DFT results

BaZn<sub>3</sub> in Cmcm by DFT-r2SCAN -> Zn–Zn nearest-neighbor distance 2.49 angstrom, closest Ba–Zn contact distance 3.32 angstrom
Au<sub>4</sub>Zn<sub>2</sub>Ga in Cmcm by DFT-r2SCAN -> closest Au–Ga contact distance 2.54 angstrom, closest Au–Zn contact distance 2.66 angstrom
Pt<sub>6</sub>ZnSn in P4/mmm by DFT-r2SCAN -> Pt–Pt nearest-neighbor distance 2.75 angstrom, closest Pt–Zn contact distance 2.75 angstrom, closest Pt–Sn contact distance 2.80 angstrom
La<sub>5</sub>Sn<sub>3</sub>C in P6<sub>3</sub>/mcm by DFT-r2SCAN -> closest La–C contact distance 2.68 angstrom, closest La–Sn contact distance 3.36 angstrom
BaRuZn<sub>2</sub>Ga in P4/mmm by DFT-r2SCAN -> closest Ru–Ga contact distance 2.39 angstrom, closest Ru–Zn contact distance 2.45 angstrom, closest Ba–Zn contact distance 3.42 angstrom
TiVNi in P4/nmm by DFT-r2SCAN -> V–V nearest-neighbor distance 2.49 angstrom, closest Ti–Ni contact distance 2.50 angstrom
CsCr<sub>5</sub>Te<sub>8</sub> in C2/m by r²SCAN+rVV10 -> closest Cr–Te contact distance 2.70 angstrom, closest Cs–Te contact distance 3.84 angstrom
Cu7ZnSi2 in I4/mmm by DFT-r2SCAN -> closest Cu–Si contact distance 2.34 angstrom, Cu–Cu nearest-neighbor distance 2.52 angstrom, closest Cu–Zn contact distance 2.52 angstrom
Mg<sub>2</sub>Ni<sub>7</sub>Al<sub>12</sub> in P-6 by DFT-r2SCAN -> closest Ni–Al contact distance 2.39 angstrom, closest Mg–Ni contact distance 2.78 angstrom
orthorhombic Cu<sub>4</sub>O(AsO<sub>4</sub>)<sub>2</sub> by DFT-r2SCAN -> closest As–O contact distance 1.65 angstrom, closest Cu–O contact distance 1.86 angstrom
Ca<sub>2</sub>YAg<sub>2</sub> in P4/mbm by DFT-r2SCAN -> Ag–Ag nearest-neighbor distance 2.85 angstrom, closest Y–Ag contact distance 3.11 angstrom, closest Ca–Ag contact distance 3.19 angstrom
Ca2ScAlO in P4/mmm by DFT-r2SCAN -> closest Sc–O contact distance 2.26 angstrom, closest Ca–O contact distance 2.36 angstrom, closest Ca–Al contact distance 3.27 angstrom
calcium manganite in P6<sub>3</sub>22 by r²SCAN+U -> closest Mn–O contact distance 1.90 angstrom, closest Ca–O contact distance 2.36 angstrom
Bi<sub>3</sub>SbAs<sub>4</sub> in Pm-3m by r²SCAN+rVV10 -> closest Bi–As contact distance 2.96 angstrom, closest Sb–As contact distance 2.96 angstrom
Ni<sub>5</sub>PdTe<sub>8</sub> in F-43m by DFT-r2SCAN -> closest Ni–Te contact distance 2.49 angstrom, closest Pd–Te contact distance 2.58 angstrom
ZnMnO(PO<sub>4</sub>) in C2/c by r²SCAN+U -> closest P–O contact distance 1.53 angstrom, closest Mn–O contact distance 1.85 angstrom, closest Zn–O contact distance 1.88 angstrom
HfMnCo<sub>4</sub> in F-43m by DFT-r2SCAN -> Co–Co nearest-neighbor distance 2.38 angstrom, closest Hf–Co contact distance 2.80 angstrom, closest Mn–Co contact distance 2.80 angstrom
Fe<sub>3</sub>Rh<sub>3</sub>Pt<sub>2</sub> in Pmmm by DFT-r2SCAN -> closest Fe–Rh contact distance 2.61 angstrom, closest Fe–Pt contact distance 2.63 angstrom, closest Rh–Pt contact distance 2.70 angstrom
monoclinic Rb3PbCe2S6 in C2/m, no. 12 by r²SCAN+rVV10 -> closest Ce–S contact distance 2.80 angstrom, closest Pb–S contact distance 2.97 angstrom, closest Rb–S contact distance 3.24 angstrom
Mn<sub>2</sub>Ti<sub>3</sub>S<sub>8</sub> in C2/m by DFT-r2SCAN -> closest Ti–S contact distance 2.36 angstrom, closest Mn–S contact distance 2.39 angstrom
Ni<sub>2</sub>CuZn in I4/mmm by DFT-r2SCAN -> closest Ni–Cu contact distance 2.48 angstrom, closest Ni–Zn contact distance 2.48 angstrom
C<sub>9</sub>H<sub>6</sub>Cl<sub>3</sub>NO in P2<sub>1</sub>/c by r²SCAN+rVV10 -> closest C–H contact distance 1.08 angstrom, closest C–O contact distance 1.21 angstrom, closest C–N contact distance 1.37 angstrom, C–C nearest-neighbor distance 1.38 angstrom, closest C–Cl contact distance 1.77 angstrom
ZrIrGe in P-62m by DFT-r2SCAN -> closest Ir–Ge contact distance 2.53 angstrom, closest Zr–Ge contact distance 2.79 angstrom
Ba<sub>2</sub>Pt<sub>4</sub>In<sub>3</sub>Sb in P-4m2 by DFT-r2SCAN -> closest Pt–In contact distance 2.72 angstrom, closest Pt–Sb contact distance 2.72 angstrom, closest Ba–Pt contact distance 3.48 angstrom